Calculated properties

compound & system & method & remark & ΔE$_{elec}$ (separated reactants → INT, bond intact, new metal-bound group other than H2O) [kJ mol⁻¹] & electronic energy of the second transition state (Y–O bond breaking) with respect to the isolated reactants [kJ mol⁻¹] \\
\hline
breaking of the Y-O bond in a cluster model of Y$_2$O$_3$, YF$_2$(H$_2$O)-OY(OH)$_2$(H$_2$O), on reaction with HF in the aqueous phase & with 3 extra explicit water molecules and 1 M etchant, route where the new group first attaches to the metal & ωB97M-V/SMD//B3LYP-D4 & this method missed its lab check; includes the metal's uptake of water; the metal may hold too few waters; forms with a further bridge, which can be much lower, were left out & -204.1 & -155.1 \\